Computed values

formula & symmetry & theory & density [g/cm3] & electronic density of states at the Fermi level N(EF) [per eV per atom] \\
\hline
Mg2PdAg & Fm-3m & GGA-PBEsol & 6.59 & 0.33 \\